Computed values

HSE06 on r²SCAN geometries gives Si-site Cu at the Si-core Frank partial dislocation of vacancy character in carborundum (SiC) [No. 186] (4H, 1/4[0001] Burgers vector, ⟨11-20⟩ line, (0001) fault, lowest core configuration found, one defect per 12.3 Å of dislocation line) (remark: not checked against measurements) a -2/-3 charge-state transition energy in the bulk crystal, away from the dislocation, referenced to the bulk valence band edge of 2.77 eV.